Simulation summary

Formula & Symmetry & System & Method & Volume [Å³ per atom] \\
\hline
CuHg₂GaTe₃S & Cm, #8 & +3.6% biaxial strain parallel to (001) & r2SCAN meta-GGA & 29.4 \\